r²SCAN+rVV10 gives CuSn2Sb3 (Cc) an enthalpy of formation of 0.03 eV/atom.